First-principles data

| compound | symmetry | theory | density of states within about 0.2 eV of the Fermi level [states/eV per atom] | mean Fermi velocity [10⁵ m/s] |
|---|---|---|---|---|
| TaRuRhAl | I-4m2, tetragonal | r²SCAN+SOC | 0.305 | 5.762 |